Relaxed structures from a DFT study of W at the coincidence interface of Ir(111) with Ta-terminated WC-type TaN(0001)

They can include metastable forms and reference structures, such as a clean host or a free molecule. Learned potentials proposed many of the starting structures, and made any amorphous part.

A slab (Ir96N39Ta52W, net moment 1.1 μB), relaxed in r2SCAN with the first 42 atoms held:
188
Lattice="10.8748 0 0 -5.4374 9.4178 0 0 0 34.94" pbc="T T F"
N 0.794 2.904 13.614
N 3.691 3.576 13.62
N -1.304 5.081 13.62
N 1.628 5.771 13.597
N 4.528 6.481 13.614
N -0.437 7.926 13.614
N 2.497 8.654 13.62
N 2.89 0.687 13.651
N 5.841 1.395 13.658
N 8.748 2.189 13.658
N 6.608 4.309 13.658
N -3.405 7.219 13.651
N 5.399 9.405 13.651
Ta 4.644 0.145 15.103
Ta 7.623 0.894 15.105
Ta -0.446 1.777 15.103
Ta 2.394 2.377 15.102
Ta 5.282 3.017 15.105
Ta 8.292 3.983 15.105
Ta 0.354 4.648 15.075
Ta 3.237 5.228 15.075
Ta 6.123 5.971 15.103
Ta -1.693 6.804 15.102
Ta 1.293 7.435 15.075
Ta 4.184 8.131 15.102
Ta -3.809 8.91 15.086
Ir 1.628 5.771 17.238
Ir 1.616 1.017 17.322
Ir 0.355 3.316 17.318
Ir 3.124 3.526 17.295
Ir -1.064 5.597 17.295
Ir 4.391 5.895 17.318
Ir 0.139 8.101 17.318
Ir 5.751 8.137 17.322
Ir -2.483 8.158 17.322
Ir 2.824 8.189 17.295
Ir 9.727 0.962 17.374
Ir 4.289 1.16 17.374
Ir 7.18 5.771 17.374
Ir 6.96 1.103 17.509
Ir 8.442 3.304 17.509
Ir 5.795 3.487 17.509
W -0.048 6.255 4.646
Ta 4.544 0.256 6.477
Ta 7.487 0.951 6.508
Ta -0.455 1.665 6.506
Ta 2.471 2.382 6.505
Ta 5.393 3.114 6.512
Ta 8.292 3.808 6.477
Ta 0.38 4.543 6.508
Ta 3.342 5.278 6.472
Ta 6.22 6.009 6.507
Ta -1.74 6.74 6.513
Ta 1.224 7.478 6.509
Ta 4.134 8.194 6.505
Ta -3.813 8.902 6.508
N -1.3 5.047 7.946
N 1.626 5.772 7.941
N -0.464 7.942 7.946
N 2.886 0.7 7.966
N 5.809 1.426 7.967
N 8.735 2.151 7.966
N 0.805 2.817 7.991
N 3.724 3.595 7.963
N 6.645 4.318 7.967
N 4.558 6.492 7.962
N -3.446 7.235 7.994
N 2.506 8.709 7.991
N 5.394 9.394 7.971
Ta 3.296 5.287 9.344
Ta 4.559 0.21 9.353
Ta 7.487 0.948 9.365
Ta -0.461 1.665 9.364
Ta 2.469 2.384 9.361
Ta 5.393 3.112 9.365
Ta 8.322 3.844 9.354
Ta 0.374 4.557 9.351
Ta 6.222 6.01 9.364
Ta -1.726 6.738 9.358
Ta 1.216 7.467 9.352
Ta 4.14 8.189 9.36
Ta -3.812 8.909 9.365
N 2.889 0.695 10.8
N 5.814 1.421 10.801
N 8.738 2.157 10.801
N 0.793 2.871 10.792
N 3.721 3.591 10.791
N 6.644 4.318 10.801
N -1.306 5.048 10.785
N 1.628 5.771 10.774
N 4.553 6.493 10.79
N -3.397 7.218 10.801
N -0.463 7.943 10.785
N 2.471 8.675 10.792
N 5.394 9.397 10.8
Ta 4.566 0.209 12.23
Ta 7.494 0.945 12.237
Ta -0.461 1.678 12.233
Ta 2.467 2.384 12.227
Ta 5.391 3.104 12.237
Ta 8.312 3.846 12.234
Ta 0.37 4.57 12.21
Ta 3.297 5.282 12.211
Ta 6.218 6.007 12.233
Ta -1.723 6.738 12.224
Ta 1.217 7.46 12.21
Ta 4.142 8.189 12.228
Ta -3.809 8.91 12.235
Ir 0.259 0.258 19.609
Ir 2.979 0.3 19.609
Ir 8.372 0.264 19.647
Ir 1.66 2.653 19.619
Ir 4.365 2.69 19.647
Ir -2.406 4.946 19.647
Ir 0.298 4.967 19.613
Ir 2.995 5.022 19.614
Ir -3.782 7.342 19.609
Ir -1.085 7.308 19.62
Ir 1.6 7.331 19.614
Ir 4.32 7.358 19.619
Ir 5.653 0.265 19.651
Ir -1.046 2.592 19.65
Ir 7.069 2.633 19.712
Ir 5.724 5.044 19.65
Ir 0.293 1.836 21.839
Ir 2.999 1.853 21.842
Ir -1.064 4.184 21.845
Ir 1.649 4.202 21.835
Ir 4.36 4.231 21.845
Ir 0.266 6.546 21.835
Ir -2.443 6.552 21.842
Ir 2.988 6.572 21.835
Ir 5.715 6.581 21.839
Ir -3.804 8.913 21.831
Ir -1.106 8.903 21.84
Ir 1.607 8.905 21.846
Ir 4.347 8.915 21.842
Ir 8.436 1.838 21.86
Ir 5.7 1.851 21.861
Ir 7.079 4.214 21.86
Ir 1.637 1.064 24.075
Ir 4.351 1.06 24.071
Ir 7.071 1.062 24.068
Ir 9.798 1.065 24.071
Ir 0.281 3.42 24.067
Ir 2.996 3.42 24.065
Ir 5.711 3.423 24.069
Ir 8.436 3.42 24.068
Ir -1.084 5.773 24.066
Ir 1.635 5.774 24.056
Ir 4.351 5.779 24.067
Ir 7.069 5.78 24.071
Ir -2.445 8.128 24.075
Ir 0.273 8.124 24.067
Ir 2.993 8.131 24.066
Ir 5.713 8.131 24.075
Ir 0.28 0.282 26.281
Ir 2.996 0.279 26.281
Ir 5.714 0.279 26.278
Ir 8.434 0.282 26.276
Ir -1.079 2.636 26.278
Ir 1.64 2.636 26.278
Ir 4.355 2.635 26.276
Ir 7.074 2.636 26.276
Ir -2.442 4.991 26.276
Ir 0.279 4.989 26.276
Ir 2.996 4.992 26.275
Ir 5.713 4.992 26.278
Ir -3.802 7.346 26.281
Ir -1.083 7.342 26.278
Ir 1.635 7.343 26.275
Ir 4.353 7.347 26.278
Ir 0.28 1.853 28.45
Ir 5.716 1.85 28.448
Ir 8.435 1.851 28.448
Ir -1.08 4.204 28.447
Ir 1.641 4.205 28.448
Ir 4.358 4.206 28.447
Ir 7.075 4.206 28.448
Ir 0.278 6.558 28.447
Ir 2.997 6.562 28.447
Ir 1.637 8.915 28.447
Ir 3 1.85 28.451
Ir -2.442 6.559 28.451
Ir 5.714 6.561 28.45
Ir -3.8 8.915 28.453
Ir -1.08 8.913 28.45
Ir 4.357 8.917 28.451

A slab (Ir96N39Ta52W, net moment 2.4 μB), relaxed in r2SCAN with the first 42 atoms held:
188
Lattice="10.8748 0 0 -5.4374 9.4178 0 0 0 34.94" pbc="T T F"
N 0.794 2.904 13.614
N 3.691 3.576 13.62
N -1.304 5.081 13.62
N 1.628 5.771 13.597
N 4.528 6.481 13.614
N -0.437 7.926 13.614
N 2.497 8.654 13.62
N 2.89 0.687 13.651
N 5.841 1.395 13.658
N 8.748 2.189 13.658
N 6.608 4.309 13.658
N -3.405 7.219 13.651
N 5.399 9.405 13.651
Ta 4.644 0.145 15.103
Ta 7.623 0.894 15.105
Ta -0.446 1.777 15.103
Ta 2.394 2.377 15.102
Ta 5.282 3.017 15.105
Ta 8.292 3.983 15.105
Ta 0.354 4.648 15.075
Ta 3.237 5.228 15.075
Ta 6.123 5.971 15.103
Ta -1.693 6.804 15.102
Ta 1.293 7.435 15.075
Ta 4.184 8.131 15.102
Ta -3.809 8.91 15.086
Ir 1.628 5.771 17.238
Ir 1.616 1.017 17.322
Ir 0.355 3.316 17.318
Ir 3.124 3.526 17.295
Ir -1.064 5.597 17.295
Ir 4.391 5.895 17.318
Ir 0.139 8.101 17.318
Ir 5.751 8.137 17.322
Ir -2.483 8.158 17.322
Ir 2.824 8.189 17.295
Ir 9.727 0.962 17.374
Ir 4.289 1.16 17.374
Ir 7.18 5.771 17.374
Ir 6.96 1.103 17.509
Ir 8.442 3.304 17.509
Ir 5.795 3.487 17.509
W 3.721 3.587 4.614
Ta 4.55 0.243 6.495
Ta 7.494 0.914 6.5
Ta -0.492 1.671 6.5
Ta 2.466 2.39 6.5
Ta 5.391 3.114 6.502
Ta 8.353 3.854 6.499
Ta 0.399 4.555 6.489
Ta 3.304 5.283 6.494
Ta 6.21 5.993 6.495
Ta -1.718 6.737 6.501
Ta 1.179 7.483 6.493
Ta 4.158 8.208 6.499
Ta -3.813 8.872 6.5
N 2.905 0.664 7.976
N 5.805 1.385 7.979
N 8.746 2.148 7.968
N 0.761 2.897 7.974
N 3.721 3.595 7.975
N 6.665 4.357 7.977
N -1.304 5.046 7.955
N 1.587 5.769 7.967
N 4.593 6.508 7.974
N -3.392 7.222 7.958
N -0.463 7.943 7.955
N 2.463 8.677 7.964
N 5.389 9.388 7.967
Ta 1.212 7.458 9.348
Ta 4.558 0.21 9.36
Ta 7.483 0.943 9.361
Ta -0.46 1.669 9.36
Ta 2.464 2.387 9.36
Ta 5.394 3.111 9.364
Ta 8.315 3.841 9.359
Ta 0.367 4.566 9.351
Ta 3.301 5.288 9.354
Ta 6.232 6.015 9.36
Ta -1.72 6.737 9.354
Ta 4.14 8.184 9.357
Ta -3.807 8.912 9.359
N 2.885 0.696 10.801
N 5.815 1.42 10.802
N 8.739 2.153 10.801
N 0.791 2.873 10.792
N 3.721 3.59 10.789
N 6.644 4.319 10.802
N -1.307 5.049 10.789
N 1.628 5.771 10.78
N 4.556 6.496 10.792
N -3.395 7.219 10.798
N -0.463 7.943 10.788
N 2.47 8.673 10.791
N 5.394 9.396 10.8
Ta 4.565 0.209 12.232
Ta 7.494 0.944 12.236
Ta -0.461 1.677 12.231
Ta 2.465 2.384 12.225
Ta 5.391 3.103 12.235
Ta 8.312 3.845 12.235
Ta 0.37 4.569 12.213
Ta 3.297 5.282 12.211
Ta 6.218 6.008 12.232
Ta -1.723 6.738 12.225
Ta 1.217 7.461 12.211
Ta 4.142 8.189 12.226
Ta -3.809 8.91 12.233
Ir 0.256 0.257 19.609
Ir 2.977 0.299 19.609
Ir 8.369 0.262 19.647
Ir 1.657 2.651 19.619
Ir 4.362 2.689 19.647
Ir -2.408 4.945 19.648
Ir 0.296 4.965 19.613
Ir 2.992 5.02 19.614
Ir -3.784 7.34 19.609
Ir -1.087 7.307 19.619
Ir 1.597 7.329 19.614
Ir 4.317 7.356 19.619
Ir 5.65 0.264 19.651
Ir -1.049 2.591 19.651
Ir 7.066 2.631 19.712
Ir 5.722 5.043 19.65
Ir 0.289 1.834 21.839
Ir 2.995 1.851 21.842
Ir -1.069 4.182 21.845
Ir 1.645 4.2 21.836
Ir 4.355 4.228 21.845
Ir -2.447 6.55 21.842
Ir 0.262 6.544 21.836
Ir 2.983 6.57 21.836
Ir 5.711 6.579 21.839
Ir -3.808 8.91 21.831
Ir -1.11 8.901 21.84
Ir 1.603 8.903 21.846
Ir 4.343 8.913 21.842
Ir 5.696 1.848 21.861
Ir 8.432 1.836 21.861
Ir 7.075 4.212 21.86
Ir 1.632 1.061 24.075
Ir 4.346 1.056 24.072
Ir 7.066 1.058 24.069
Ir 9.793 1.062 24.072
Ir 0.276 3.416 24.067
Ir 2.991 3.417 24.066
Ir 5.706 3.42 24.069
Ir 8.431 3.417 24.068
Ir -1.089 5.769 24.066
Ir 1.63 5.771 24.057
Ir 4.346 5.776 24.067
Ir 7.064 5.777 24.071
Ir -2.45 8.124 24.075
Ir 0.268 8.121 24.067
Ir 2.988 8.127 24.066
Ir 5.708 8.128 24.075
Ir 0.273 0.278 26.282
Ir 2.99 0.275 26.281
Ir 5.708 0.275 26.278
Ir 8.428 0.278 26.276
Ir -1.086 2.632 26.278
Ir 1.634 2.632 26.279
Ir 4.349 2.631 26.276
Ir 7.068 2.632 26.276
Ir -2.448 4.987 26.276
Ir 0.273 4.986 26.276
Ir 2.99 4.988 26.276
Ir 5.707 4.988 26.278
Ir -3.808 7.342 26.281
Ir -1.089 7.338 26.279
Ir 1.629 7.34 26.276
Ir 4.347 7.343 26.279
Ir 5.709 1.846 28.448
Ir 8.428 1.847 28.448
Ir -1.087 4.2 28.448
Ir 1.634 4.201 28.448
Ir 4.351 4.202 28.448
Ir 7.069 4.202 28.448
Ir 0.271 6.554 28.448
Ir 2.99 6.558 28.448
Ir 1.63 8.911 28.448
Ir 0.273 1.849 28.451
Ir 2.993 1.846 28.452
Ir -2.449 6.555 28.451
Ir 5.707 6.556 28.451
Ir -3.807 8.911 28.453
Ir -1.087 8.909 28.45
Ir 4.35 8.913 28.452
